Formula; Symmetry; System; Theory; RPBE molecular adsorption energy of H2 [eV]
Hf2NiGa3; Cm; (20-1) surface; RPBE; -0.21
orthorhombic Mg2Pd5Cu (201); Pbam; -; RPBE; -0.12
monoclinic Co4ZnGa11 (111); P2/m; -; RPBE; -0.48
tetragonal ZrAl2Si (112); I-4m2; -; RPBE; -0.34
orthorhombic ReRu6Ga5 (010); Cmmm; -; RPBE; -0.46
tetragonal HoCr4Al8 (100); I4/mmm; -; RPBE; -0.32
triclinic Pd13Se2 (001); P-1; -; RPBE; -0.20
monoclinic FeCo3B4 (012); Pm; -; RPBE; -0.18